Simulation summary

compound; space group; case; functional; remark; result
CrRuCl₆; -; two-dimensional structure; GGA-PBEsol; -; net magnetization 0.5 μ_B/atom
Sn₃ZrS₈; R3̄m; +1.6% uniaxial strain along [0001]; WC; -; conduction-band effective mass 0.53 m_0
NbTaAl₂S₈; C2; +3% biaxial strain in the (001) plane; MACE-MPA-0 (machine-learned potential); -; V/N 29 Å^3/atom
SnFeGe; Ima2; spins alternating (001) planes; r²SCAN; doubtful: it includes the strain energy of another functional's geometry; energy relative to the ferromagnetically initialized state -67.08 meV per Fe atom
SnTiBa₂O₆; Amm2; +2% uniaxial strain along [001], other dimensions held; SevenNet-l3i5+D3(BJ) (machine-learned potential); -; "total energy per atom referenced to zero strain 3.568 meV/atom; axial stress under uniaxial loading (tensile positive) 4.022 GPa"
NiPtSi₂; Pmn2₁; +1.6% biaxial strain in the (100) plane; AM05; -; V/N 13 Å^3/atom
SnGeSi4As8; Pm; -; PET-OMAD-S (machine-learned potential); -; V/N 24 Å^3/atom
AlGa₂In₂Sb₅; Imm2; +3% biaxial strain in the (001) plane; GGA-PBE; -; "a 4.659 Å; b 23.24 Å; unit-cell edge length c 6.188 Å; density ρ 4.981 g cm⁻³; mean nearest-neighbour distance 2.757 Å; shortest Al–neighbor distance in the first coordination shell 2.736 Å"
ordered Hf₀.₂₅Ti₀.₇₅O₂; Immm; -1% uniaxial strain along [010]; GGA-PBE; -; "a 6.626 Å; b 6.609 Å; unit-cell edge length c 12.19 Å; density ρ 5.600 g cm⁻³; mean nearest-neighbour distance 1.969 Å; shortest Hf–neighbor distance in the first coordination shell 2.065 Å"
GaB₃P₄; P4̄3m; P-42m order; GGA-PBE; doubtful: it includes the strain energy of another functional's geometry; energy per atom referenced to the P4̄3m atomic arrangement -0.013 meV/atom
ReMnSr₂Sb₄; I4̄m2; -; PET-OMat-S (machine-learned potential); -; V/N 27 Å^3/atom
WSeTe; P-6m2; -; LDA; -; computed energy gap 0.7 eV
TaSi₃C₂Ge₂; P3m1; at 6 GPa; rev-vdW-DF2; -; "density ρ 6.317 g cm⁻³; mean nearest-neighbour distance 2.116 Å; first-shell ⟨d⟩ at the Ta site 2.088 Å"
Co2AlSi2; P-3m1; +2.25% shear strain between [11-20] and [0001]; GGA-PBE; -; "mean nearest-neighbour distance 2.290 Å; shortest Al–neighbor distance in the first coordination shell 2.387 Å; d_max from Al to its first coordination shell 2.393 Å"
CuAu-ordered Ga₀.₅Al₀.₅As; -; -; GGA-PBE; -; "shear sound speed (polycrystalline) 3.050 km/s; elastic Debye temperature θ_D 350.8 K"
ordered W₀.₂₅Mo₀.₇₅Te₂; P6̄m2; -; rev-vdW-DF2; -; ΔE_f -0.2 eV atom⁻¹
ordered In₀.₅Ga₀.₅As; Aem2; -0.5% uniaxial strain along [001]; GGA-PBEsol; -; V/N 25 Å^3/atom
HfNbV2O8; C2/m; spins alternating (110) planes; MS2; doubtful; "near-Fermi-level density of states (DOS, window half-width ≈ 0.4 eV) 0.266 states/eV per atom; degree of spin polarisation around E_F 6.38 %"
Zn₂CdS₃; P3m1; +3% uniaxial strain along [11-20]; GGA-PBE; -; mean lateral strain ε_lat -0.912 %
In₂B₃NAs₄; R3m; -; GGA-PBEsol; -; "density ρ 6.025 g cm⁻³; mean nearest-neighbour distance 2.160 Å; a 3.049 Å; unit-cell edge length c 59.14 Å; first-shell ⟨d⟩ at the B site 1.906 Å"
NiLaBaO₄; Cmcm; -; PBE+U; -; ΔE_f -2.6 eV atom⁻¹
CaFe2S4; I41/amd; at 6 GPa; revPBE; -; max. atomic spin moment m_s 1.216 μB
ordered In₀.₅Ga₀.₅Se; R3m; +1% biaxial strain in the (0001) plane; PET-MAD-S 1.6+D3(BJ) (machine-learned potential); without LO-TO splitting; highest Γ-point phonon frequency 264 cm^-1
Co₂Pd; P3̄m1; -; GGA-PBE; -; lowest zone-center optical phonon frequency (negative if imaginary) 91.64 cm^-1
Ge₂In₂Te₅; P3̄m1; -; SCAN; doubtful; near-Fermi-level density of states (DOS, window half-width ≈ 0.2 eV) 0.158 states/eV per atom
Hf₂CaSrO₆; I4̄2m; -; GGA-PBE; -; conduction-band effective mass 0.82 m_0
MgSnN2; R3m; -; r²SCAN; without LO-TO splitting; highest Γ-point phonon frequency 679 cm^-1
NiFeBi₂O₆; R3; +0.75% uniaxial strain along [0001]; SevenNet-l3i5 (machine-learned potential); -; V/N 13 Å^3/atom
ordered Mg₀.₇₅Zn₀.₂₅O; R3̄m; +1% uniaxial strain along [0001]; GGA-PBEsol; -; V/N 10 Å^3/atom
ordered Cd₀.₅Zn₀.₅S; P4̄m2; at 1.5 GPa; PBE+D3; -; directionally averaged hole effective mass (harmonic mean) 0.324 m_0
VTa₃O₁₀; Pm; -; GGA-PBE; -; "density ρ 6.550 g cm⁻³; mean nearest-neighbour distance 1.888 Å; a 3.866 Å; b 3.832 Å; unit-cell edge length c 12.90 Å; angle β between the conventional lattice vectors a and c 90.24 degrees"
AlNiMg₂O₅; Ima2; -; PBE+U; -; net magnetization 0.1 μ_B/atom